- MoSe2, isolated sheet, biaxially strained in plane by +1%: PBEsol electron affinity χ 3.94 eV